| Crystal | System | Method | Remark | Result |
|---|---|---|---|---|
| single Cr atom on freestanding 1H-WS2 monolayer with two adjacent S vacancies in the top S layer | - | RPBE on r2SCAN+rVV10 geometries | the same calculation in r2SCAN+rVV10 missed its lab check | binding energy (at its deepest site, against the free atom, positive if bound) 2.21 eV; energy relative to the free atom (at the transition state for passing through) 1.15 eV; energy relative to an adatom on the pristine sheet (at its deepest site) -1.67 eV; energy relative to an adatom on the pristine sheet (at the transition state for passing through) 1.69 eV |
| gaseous IrCp(CO)(N2) | name: carbonyl(cyclopentadienyl)(dinitrogen)iridium | binary-encounter-Bethe (BEB) theory on Hartree-Fock orbitals with an ωB97M-V threshold | not checked against measurements; Hartree-Fock's electronic state may differ from DFT's | peak total electron-impact ionization cross section 21.4 Å²; electron energy at the peak of the ionization cross section 80 eV |